Ge(110) with H termination away from the reaction site, reaction BH2* + H* → BH* + H2(g) (elimination from an adsorbed fragment; the group's H leaves with the other site's H, and its B atom bonds to that site) at two bonded surface atoms (Ge-BH2 and Ge-H), slab model with a 1.36 nm² lateral cell by r²SCAN+rVV10 (remark: not checked against measurements; other bonds change too) => overall reaction energy, products separated 1.58 eV